crystal & space group & system & method & result & observed \\
\hline
trigonal LaO$_{3}$Y & P-3m1 & - & LDA & length of lattice vector a 3.752 Å; c lattice constant 11.67 Å & - \\
thortveitite (O$_{7}$Sc$_{2}$Si$_{2}$) & C2/m & Mg-for-Sc substitution, doped with 25% magnesium & PBEsol & length of lattice vector a 6.392 Å; unit-cell parameter b 8.579 Å; c lattice constant 4.720 Å; average nearest-neighbor distance at the 6-coordinate dopant site 2.126 Å; atomic volume change ΔΩ/Ω$_{0}$ 0.090 % & - \\
CaCu5-type Cu$_{5}$La & - & Hf-for-La substitution, doped with 25% hafnium & r2SCAN & length of lattice vector a 5.050 Å; c lattice constant 4.080 Å; average nearest-neighbor distance at the 18-coordinate dopant site 3.065 Å; atomic volume change ΔΩ/Ω$_{0}$ -3.611 % & - \\
cubic NiTe$_{2}$ & Pa-3 & - & PBEsol & length of lattice vector a 6.310 Å & a = 6.374 Å (pyrite, synthesized under high pressure) \\
trigonal As$_{2}$Cd$_{2}$Sr & P-3m1 & La-for-Sr substitution, (0001) biaxial strain ε$_{∥}$ = +1.2% (ordered-cell indexing), 1 of 6 sublattice sites & PBEsol & length of lattice vector a 4.495 Å; c lattice constant 7.207 Å; average nearest-neighbor distance at the 6-coordinate dopant site 3.099 Å; atomic volume change ΔΩ/Ω$_{0}$ -0.920 % & - \\
orthorhombic BaF$_{2}$ & Pnma & - & PBE & length of lattice vector a 6.791 Å; unit-cell parameter b 4.109 Å; c lattice constant 7.987 Å; ρ$_{calc}$ 5.225 g/cm³; mean nearest-neighbour distance 2.647 Å; closest atom–atom distance 2.631 Å & density = 5.409 g/cm³ (orthorhombic) \\
Co2NiSi6 & P-3m1 & - & PBEsol & length of lattice vector a 3.759 Å; c lattice constant 9.266 Å & - \\
SnSb2Te4 & R-3m & - & rev-vdW-DF2 & length of lattice vector a 4.366 Å; c lattice constant 41.51 Å; ρ$_{calc}$ 6.343 g/cm³; mean nearest-neighbour distance 3.084 Å; average spacing between adjacent layers 13.84 Å & a = 4.296, c = 41.546 Å (trigonal, XRD), density = 6.493 g/cm³ (trigonal, calculated from lattice parameters) \\
Zn3Al5 & P2/m & Mg substituting for Zn (next to 9 Al and 3 Zn), 8.33% Mg & r2SCAN & length of lattice vector a 4.799 Å; unit-cell parameter b 2.811 Å; c lattice constant 9.280 Å; average nearest-neighbor distance at the 12-coordinate dopant site 2.848 Å; atomic volume change ΔΩ/Ω$_{0}$ 1.300 % & - \\
hexagonal Ni$_{3}$Sn & - & Al-for-Sn substitution, 1 out of 6 & PBEsol & length of lattice vector a 5.196 Å; c lattice constant 4.168 Å; average nearest-neighbor distance at the 12-coordinate dopant site 2.555 Å; atomic volume change ΔΩ/Ω$_{0}$ -1.933 % & - \\
cubic Cu$_{3}$P$_{4}$Zn$_{3}$ & P-43m & S-for-P substitution, doped with 12.5% sulfur & PBE & length of lattice vector a 5.541 Å; average nearest-neighbor distance at the 6-coordinate dopant site 2.478 Å; atomic volume change ΔΩ/Ω$_{0}$ 0.911 % & - \\
GaAlP2 & Pmc21 & Zn substituting for Al, 1 in 8 & PBE & length of lattice vector a 3.872 Å; unit-cell parameter b 6.716 Å; c lattice constant 6.405 Å; average nearest-neighbor distance at the 4-coordinate dopant site 2.376 Å; atomic volume change ΔΩ/Ω$_{0}$ -0.198 % & - \\
rhombohedral Pb$_{4}$Se$_{5}$Sn & R-3m & - & PBEsol & length of lattice vector a 4.292 Å; c lattice constant 52.58 Å & - \\
trigonal N$_{3}$TiVZr & P-3m1 & S-for-N substitution (next to 6 Zr), doped with 5.56% sulfur & PBE & length of lattice vector a 3.108 Å; c lattice constant 15.06 Å; average nearest-neighbor distance at the 6-coordinate dopant site 2.487 Å; atomic volume change ΔΩ/Ω$_{0}$ 3.415 % & - \\
smithsonite (CO$_{3}$Zn) & R-3c & - & r2SCAN & length of lattice vector a 4.661 Å; c lattice constant 14.95 Å & a = 4.653, c = 15.025 Å (calcite type (smithsonite), 299 K, X-ray diffraction) \\
TiCrC2 & R-3m & W substituting for Cr, 1 in 7 & PBEsol & length of lattice vector a 2.949 Å; c lattice constant 14.55 Å; average nearest-neighbor distance at the 6-coordinate dopant site 2.101 Å; atomic volume change ΔΩ/Ω$_{0}$ 2.178 % & - \\